Calculated properties

amorphous InGaZnO4 of low density (4.75 g/cm³), In atom (bonded to 5 O; to 4 O without the defect; 3.80 Å from the defect) at an O vacancy (charge +2; the missing O was bonded to 3 In; nearest metals In at 2.2 Å, In at 2.3 Å, In at 2.6 Å, Ga at 3.3 Å and Zn at 3.7 Å); LAK on r²SCAN geometries (remark: such values missed their lab check, which had only other elements; a learned potential made the glass; includes a lasting rearrangement of the glass); quadrupole coupling C_Q of ¹¹⁵In: 157 MHz